First-principles data

Crystal & Symmetry & System & Functional & Result & lab value \\
\hline
Ta$_{2}$W$_{3}$Si$_{10}$ & C2/m, No. 12 & - & r²SCAN & formation enthalpy -0.31 eV atom⁻¹ & - \\
nickel chlorate (Ni(ClO$_{3}$)$_{2}$) & P2$_{1}$, No. 4 & temperature: 300 & Boltzmann equation in the hybrid HSE06 & HSE06 mean relative line width of the phonon modes at room temperature from the Peierls-Boltzmann equation 7.90 %; ratio of coherences' conductivity κ$_{C}$ to total lattice thermal conductivity at room temperature (Boltzmann equation, HSE06) 47.00 % & - \\
Fe$_{5}$Co$_{5}$Al$_{6}$Si$_{4}$ & P4/m, No. 83 & - & r²SCAN & volume 10.8 Å^3/atom & - \\
PtAuTe$_{4}$ & C2/m, No. 12 & - & r2SCAN+rVV10, from the optical spectrum & free-carrier plasma frequency ω$_{p}$ 4.79 eV & - \\
NiPtSe$_{2}$Br$_{2}$ & P$\bar{3}$m1, No. 164 & temperature: 300 & Boltzmann equation in r2SCAN+rVV10 & mean phonon Γ/ω (r2SCAN+vdW, 300 K) 0.8 %; off-diagonal fraction κ$_{OD}$/κ$_{L}$ at room temperature (BTE, r2SCAN) 0.38 % & - \\
MoSb$_{2}$O$_{6}$ & Fmm2, No. 42 & - & r2SCAN+U & bulk modulus B$_{0}$ 42 GPa & - \\
Te8S & C2 & - & HSE & formation enthalpy 0.02 eV atom⁻¹ & - \\
zinc-blende ZnSe & F-43m & - & r²SCAN & crystallographic density D$_{x}$ 5.27 g cm⁻³; energy above the convex hull of competing phases -527 meV atom⁻¹; cohesive energy E$_{c}$ 2.85 eV atom⁻¹ & density 5.26 g/cm³ (theoretical density), cohesive energy 119.2 kcal/mol (atomization energy per formula unit) \\
Sb4As3Se & Pm & - & r2SCAN+rVV10 & volume 25.7 Å^3/atom & - \\
Heusler Fe$_{2}$VAl & - & - & r²SCAN & crystallographic density D$_{x}$ 6.96 g cm⁻³; energy above the convex hull of competing phases -49 meV atom⁻¹; cohesive energy E$_{c}$ 4.66 eV atom⁻¹ & - \\
Sc$_{3}$Nb$_{7}$Al$_{2}$ & P4/mmm, No. 123 & - & r²SCAN & formation enthalpy -0.13 eV atom⁻¹ & - \\
Cu$_{2}$Be$_{13}$Te$_{14}$ & Pm, No. 6 & - & r²SCAN & bulk modulus B$_{0}$ 59 GPa & - \\